{"compound": "amorphous In-Ga-Zn oxide (In:Ga:Zn = 1:3:6)", "system": "O atom (neighbours Ga at 1.91 Å (which has 3 O), Ga at 1.94 Å (4 O), Zn at 2.02 Å (4 O), Zn at 2.04 Å (5 O); 2.7 Å from the defect) at interstitial H (charge -1; as H on metal; nearest metals Ga at 1.6 Å, In at 2.4 Å, Zn at 2.9 Å, Ga at 2.9 Å and Ga at 3.0 Å)", "method": "HSE06 on r²SCAN geometries", "remark": "such values missed their lab check; a learned potential made the glass; usually not the lowest form at this charge", "quadrupole coupling C_Q of ¹⁷O [MHz]": -2.42, "field-gradient asymmetry η": 0.32}
{"compound": "InGaZnO4", "space_group": "P2/m, no. 10", "system": "vacancy–vacancy defect pair (V_O–V_Zn), Ga and Zn ordered in rows, charge +1, spin 1/2, on the O site with 2 Ga and 2 Zn at a mean 1.99 Å, about C1 symmetry, nucleus: In with 6 O at 2.13 to 2.21 Å, 2.21 Å from the atom with the most spin", "method": "r²SCAN on HSE06 geometries", "quadrupole coupling eQVzz/h of ¹¹⁵In [MHz]": 144, "net spin on the atom (in its Voronoi cell) [electrons]": -0.006}